monoclinic V2Sc2C3 [C2/m, No. 12]
functional: DFT-r2SCAN
ω_log (r2SCAN): 41.6 meV
London magnetic penetration depth of the defect-free crystal from r2SCAN: 73 nm
clean-limit coherence length (r2SCAN): 1394 nm
electron–phonon coupling constant times mean square phonon energy in r2SCAN: 889 meV²

perovskite TiFeO3
functional: PBEsol+DMFT at 600 K, paramagnetic
largest unscreened (instantaneous) local moment along one axis within DMFT: 3.88 Bohr magnetons
maximum persistent local magnetic moment along one axis in the paramagnetic state (DMFT): 3.85 Bohr magnetons

Tl2NiMn2O6 [R-3]
functional: DFT-HSE06
remark: the magnetic order is undecided
magnetic moment per atom: 0.36 μB per atom

cubic Mo2SrBaO6 [Fm-3m, No. 225], (100) facet
functional: DFT-r2SCAN
specific surface energy: 1.33 J/m2